Calculated properties

We ran r2SCAN+SOC on a neutral barium self-interstitial (Ba_{i}) in Ba2Pt6GaAs (space group R-3m) (30-site supercell) and found that its density of states within about 0.4 eV of the Fermi level is 0.328 states/eV per atom.
When Sn substituting for Al in Cr3Al (space group Pm-3n) (1 in 8) is calculated with DFT (PBEsol), the density of states within about 0.4 eV of the Fermi level is 0.682 states/eV per atom.
We ran r2SCAN+rVV10 on silicon-site antimony (SbSi) in NiSiP2 (space group P3m1) (sublattice concentration 1/9) and found that its density of states within about 0.4 eV of the Fermi level is 0.356 states/eV per atom.
We ran r2SCAN meta-GGA on B19′ PdTi and found that its density of states within about 0.4 eV of the Fermi level is 1.020 states/eV per atom.
We ran DFT (PBEsol) on a neutral sulfur monovacancy (VS) (next to 1 Ag and 3 Cr) in Ag2Cr3TaS8 (space group R-3m) (28-site supercell) and found that its density of states within about 0.4 eV of the Fermi level is 0.187 states/eV per atom, its spin polarisation near the Fermi level is 29.01 %, its net spin moment of the cell is 17.98 μB and its largest spin moment on one atom is 2.736 μB.
We ran HSE06 hybrid DFT on neutral antisite platinum on the copper sublattice (PtCu) (site 2 of 3) in PtCu6 (space group R-3m) (28-site supercell) and found that its density of states within about 0.4 eV of the Fermi level is 0.231 states/eV per atom.
We ran DFT (PBEsol) on AuCuSn2 (space group P-3m1) and found that its density of states within about 0.4 eV of the Fermi level is 0.327 states/eV per atom.
We ran AM05 on LaCoZn (space group P31m) and found that its density of states within about 0.4 eV of the Fermi level is 0.821 states/eV per atom.
When a neutral Hf-on-V antisite in Hf2Ti2VN5 (space group R-3m) (40-atom cell) is calculated with DFT (PBEsol), the density of states within about 0.4 eV of the Fermi level is 0.423 states/eV per atom.
We ran DFT (PBEsol) on Ta4Ir5Zn (space group P4/mmm) and found that its density of states within about 0.4 eV of the Fermi level is 0.713 states/eV per atom.
When Ti2NbZn3 (space group P4/mmm) is calculated with r2SCAN+D3(BJ), the density of states within about 0.4 eV of the Fermi level is 0.794 states/eV per atom.
We ran r2SCAN meta-GGA on gold-site zinc (ZnAu) in La3AuGa3Ge2 (space group P31m) (sublattice concentration 1/6) (remark: doubtful: the cells may differ in a second way, such as a distortion that only some of them made, so their differences needn't come from the stated change) and found that its density of states within about 0.4 eV of the Fermi level is 0.433 states/eV per atom.
When indium-site lead (PbIn) in Ca5In (space group P4/mmm) (sublattice concentration 1/4) is calculated with r2SCAN+rVV10, the density of states within about 0.4 eV of the Fermi level is 0.852 states/eV per atom.
We ran r2SCAN+SOC on MoRu6Al5 (space group Immm) and found that its density of states within about 0.4 eV of the Fermi level is 0.494 states/eV per atom.
We ran HSE06 hybrid DFT on TiMoSi (space group Pnma) and found that its density of states within about 0.4 eV of the Fermi level is 0.366 states/eV per atom.
When A15 Mo3Ge (space group Pm-3n) is calculated with HISS, the density of states within about 0.4 eV of the Fermi level is 0.377 states/eV per atom.
When Sr substituting for Ba in BaLaSi2 (space group P21/m) (1 in 8) is calculated with r2SCAN+SOC, the density of states within about 0.4 eV of the Fermi level is 0.643 states/eV per atom.
We ran r2SCAN meta-GGA on neutral antisite tantalum on the niobium sublattice (TaNb) in Ta2NbSb (space group P42/mmc) (32-site supercell) and found that its density of states within about 0.4 eV of the Fermi level is 0.517 states/eV per atom.
We ran HSE06 hybrid DFT on Y2FeZnC (space group P4/mmm) and found that its density of states within about 0.4 eV of the Fermi level is 0.330 states/eV per atom.
We ran MS0 on a neutral yttrium monovacancy (VY) in YPd4P2 (space group P42/mnm) (28-site supercell) and found that its density of states within about 0.4 eV of the Fermi level is 0.541 states/eV per atom.
When Zn substituting for In in Sc3AuIn2 (space group P4/mmm) (1 in 8) is calculated with r2SCAN+SOC, the density of states within about 0.4 eV of the Fermi level is 0.739 states/eV per atom.
When a neutral silicon monovacancy (VSi) (next to 8 Mo and 2 Ta) in TaMo4Si3 (space group C2/c) (32-site supercell) is calculated with optB88-vdW, the density of states within about 0.4 eV of the Fermi level is 0.643 states/eV per atom.
When a neutral aluminum monovacancy (VAl) (10-fold site) in SrAl (space group Cmcm) (32-site supercell) is calculated with HSE06 hybrid DFT, the density of states within about 0.4 eV of the Fermi level is 0.593 states/eV per atom.
We ran r2SCAN meta-GGA on titanium (Ti) (space group P6/mmm) and found that its density of states within about 0.4 eV of the Fermi level is 1.021 states/eV per atom.